Simulation summary

Task: estimate the r²SCAN+rVV10 result for Ra3Ge2Si2Se (Ima2).
Answer: magnetic moment 0.00 μB/atom

Task: estimate the r²SCAN+rVV10 result for orthorhombic Sr3GeTe (Pnma, #62).
Answer: magnetic moment 0.00 μB/atom